Calculated properties

formula & symmetry & system & functional & remark & result \\
\hline
Cu$_5$Sn$_2$S$_7$ & C2 & neutral S vacancy (V$_\text{S}$), 4c site (0.15, 0.23, 0.94), under S-rich conditions & r2SCAN & - & formation energy 1.55 eV \\
B1 YN & - & N vacancy (V$_\text{N}$), at the allowed chemical potentials that minimize its formation energy & r2SCAN with HSE06 band edges & further charges may be stable; Its formation energy is below zero at every Fermi level, so either the crystal takes up this defect in bulk, or a competing phase that would limit it isn't listed & formation energy with Fermi level in mid gap -1.73 eV \\